Computed values

formula & symmetry & system & method & result \\
\hline
Ti$_4$WRu$_3$ & P4/mmm & - & GGA-PBEsol & atomic volume 14.5 Å³ per atom \\
ordered Zn$_{0.5}$Cd$_{0.5}$Se$_{0.25}$Te$_{0.75}$ & R3m & superlattice, 4/4 stacking & GGA-PBEsol & median optical transition energy E$_{med}$ 4.166 eV \\